Computed values

the reaction CHCHC* → CCHC* + H* on Co(0001) was studied in r2SCAN+rVV10//rev-vdW-DF2 (remark: the same calculation in rev-vdW-DF2 missed its lab check), where its ETS − EIS, with the adsorbed reactant as initial state equals 0.86 eV. Within r2SCAN+rVV10//rev-vdW-DF2, CHCCHCO(ads) → CHCCHC(ads) + O(ads) on the Rh(111) surface (remark: the same calculation in rev-vdW-DF2 missed its lab check; the slab's lower magnetic state isn't used) is found to have an ETS − EIS, with the adsorbed reactant as initial state of 1.73 eV and a transition-state level on the energy profile, with the gas-phase reactant as zero of -2.90 eV. Within RPBE//rev-vdW-DF2, NH₂N(ads) → NH₂(ads) + N(ads) on the Ni(111) surface is found to have an ETS − EIS, with the adsorbed reactant as initial state of 0.96 eV. Cl ligand detachment on Al-terminated RuAl(100) (Al(CH₃CH(CH₂)CH₃)Cl → Al(CH₃CH(CH₂)CH₃) + Cl, all species adsorbed) was studied in RPBE//rev-vdW-DF2, where its ETS − EIS, with the adsorbed reactant as initial state equals 0.45 eV. Within r2SCAN+rVV10//rev-vdW-DF2, the MoSi₂(101̄1) surface reaction CH₂NH* → CHNH* + H* (hexagonal crystal structure, Si-terminated slab) (remark: the same calculation in rev-vdW-DF2 missed its lab check) is found to have an ETS − EIS, with the adsorbed reactant as initial state of 1.01 eV and a transition-state level on the energy profile, with the gas-phase reactant as zero of -1.37 eV. Within r2SCAN+rVV10//rev-vdW-DF2, the surface reaction Ir(CH₂CHCH₂)(CO)₂_ads → Ir(CO)₂_ads + CH₂CHCH₂_ads over Ir(211) (remark: the same calculation in rev-vdW-DF2 missed its lab check) is found to have an ETS − EIS, with the adsorbed reactant as initial state of 0.32 eV. MoCl(ads) → Mo(ads) + Cl(ads) on Si-covered Mo(110) (14.3 Si atoms/nm²) (in-plane cell area 1.12 nm²) was studied in r2SCAN+rVV10//rev-vdW-DF2 (remark: the same calculation in rev-vdW-DF2 missed its lab check on clean surfaces' barriers; the surface itself rearranges; the barrier may be too high, as the path starts above the reactants' lowest state), where its ETS − EIS, with the adsorbed reactant as initial state equals 0.53 eV and its Ea,rev (from separately adsorbed products) equals 0.44 eV. the reaction (MeCp)* → cyclo[C(CH2)CHCHCHCH]* + H* on Ru(0001) was studied in r2SCAN+rVV10//rev-vdW-DF2 (remark: the same calculation in rev-vdW-DF2 missed its lab check), where its ETS − EIS, with the adsorbed reactant as initial state equals 0.18 eV. Within rev-vdW-DF2, CH₂N(ads) → CH₂(ads) + N(ads) on Al-terminated Al₃Ti(110) (remark: this method missed its lab check) is found to have an ETS − EIS, with the adsorbed reactant as initial state of 1.13 eV. CH₃CHNCH₃(ads) → CH₃CNCH₃(ads) + H(ads) on the Cu(111) surface was studied in optB88-vdW//rev-vdW-DF2 (remark: the same calculation in rev-vdW-DF2 missed its lab check), where its ETS − EIS, with the adsorbed reactant as initial state equals 1.09 eV and its transition-state level on the energy profile, with the gas-phase reactant as zero equals 0.29 eV. the reaction Al(CH3CH(CH2)CH3)2(iPr-amd)* → Al(CH3CH(CH2)CH3)(iPr-amd)* + CH3CH(CH2)CH3* on Al/Co-terminated CoAl(110) (iPr-amd: N,N'-diisopropylacetamidinate) was studied in rev-vdW-DF2 (remark: this method missed its lab check; further bonds break past the saddle), where its ETS − EIS, with the adsorbed reactant as initial state equals 0.08 eV and its transition-state level on the energy profile, with the gas-phase reactant as zero equals -1.41 eV.